DFT results

## RhCu3Al6 [P3m1]
r2SCAN results
intensity reflection coefficient at 450 nm: 55 %
intensity reflection coefficient at 550 nm: 52 %
intensity reflection coefficient at 633 nm: 50 %
intensity reflection coefficient at 650 nm: 49 %